Simulation summary

crystal & system & theory & remark & result \\
\hline
RuAl(110) (clean surface) & S atom (bonded to 2 Ru and Al of the surface) of reacted H2S (split into S (on Al and Ru) and 2 × H (on Ru)), coverage 1.00 per nm² & PBEsol ΔSCF on r2SCAN+rVV10 geometries & not checked against measurements; other products may be lower & XPS chemical shift of S 2p3/2 vs. S bonded to 2 H in H2S(g) (adsorbate-free surface work function added) -4.09 eV \\
dehydrated a-SiO2 (strained, exposed Si sites, 1.4 free OH nm⁻²) & S atom (bonded to H and C, and to Si of the surface) of intact adsorbed BuSH, coverage 0.69 per nm² & PBEsol ΔSCF on r2SCAN+rVV10 geometries & not checked against measurements; one small patch, and a learned potential made the glass; the surface is metastable, as it has a lower form & core-level S 2p3/2 binding-energy shift (relative to S bonded to H and C in gaseous BuSH) 1.66 eV \\
Mo(110)-(2×1)-O (θ = 1/2, 3-fold hollow sites) & S atom (in CH3S; bonded to C, and to 3 Mo of the surface) of reacted MeSH (split into CH3S (on Mo) and H (on Mo)), coverage 0.89 per nm² & PBEsol ΔSCF on r2SCAN+rVV10 geometries & not checked against measurements; other products may be lower & core-level S 2p3/2 binding-energy shift (relative to S bonded to H and C in gaseous MeSH, after adding the adsorbate-free surface's work function) -1.90 eV \\
bare Cu(111) slab & S atom (in CH3S; bonded to C, and to 2 Cu of the surface; one of 2 alike) of reacted Me2S2 (split into 2 × CH3S (on Cu)), coverage 1.14 per nm² & PBEsol ΔSCF on r2SCAN+rVV10 geometries & not checked against measurements; other products may be lower & core-level S 2p3/2 binding-energy shift (relative to S bonded to C and S in gaseous Me2S2, after adding the adsorbate-free surface's work function) -2.50 eV \\
clean Si-Co-Si trilayer-terminated CoSi2(111) & S atom (bonded to 2 C, and to Co of the surface) of intact adsorbed thiophene, coverage 0.91 per nm² & r2SCAN ΔSCF on r2SCAN+rVV10 geometries & not checked against measurements & core-level S 2p3/2 binding-energy shift (relative to S bonded to 2 C in gaseous thiophene, after adding the adsorbate-free surface's work function) -1.10 eV; initial-state part of the S 2p3/2 shift (relative to S bonded to 2 C in gaseous thiophene, after adding the adsorbate-free surface's work function) 1.91 eV; final-state (screening) part of the S 2p3/2 shift (relative to S bonded to 2 C in gaseous thiophene, after adding the adsorbate-free surface's work function) -3.01 eV \\
hydroxylated monoclinic ZrO2(-111), with 4.5 bridging OH per nm² & S atom (in C2H5S; bonded to C, and to 2 Zr of the surface) of the adsorbed product of the step OH* + EtSH → SEt* + H2O, coverage 0.75 per nm² & r2SCAN ΔSCF on r2SCAN+rVV10 geometries & not checked against measurements; the product may have lower forms & S 2p3/2 core-electron binding energy shift (ΔCEBE) relative to S bonded to H and C in the free ethanethiol molecule -3.16 eV; initial-state part of the S 2p3/2 shift (relative to S bonded to H and C in gaseous EtSH) -0.80 eV; final-state (screening) part of the S 2p3/2 shift (relative to S bonded to H and C in gaseous EtSH) -2.36 eV \\
Si(100)-(2×1) with the dangling bond of every dimer atom saturated by one H & S atom (in F4S, which has no bond to the surface; bonded to 4 F) of reacted SF6 (split into F4S (with no bond to the surface) and 2 × F (on Si)), coverage 0.85 per nm² & HSE06 ΔSCF on r2SCAN+rVV10 geometries & not checked against measurements; other products may be lower; less sure, as electrons probably drifted into a level that the hole pulls down; a charge-transfer final state, so the main line may lie higher & ΔBE(S 2p3/2) vs. gas-phase SF6 (reference S bonded to 6 F) -5.74 eV \\
hydroxylated α-Al2O3(0001), with 15.3 bridging OH per nm² & S atom (bonded to O of the surface; accepting 2 H bonds from O) of adsorbed atomic S, coverage 0.73 per nm² & PBEsol ΔSCF on r2SCAN+rVV10 geometries & not checked against measurements; less sure, as electrons probably drifted into a level that the hole pulls down & ΔBE(S 2p3/2) vs. gas-phase H2S (reference S bonded to 2 H) -3.93 eV \\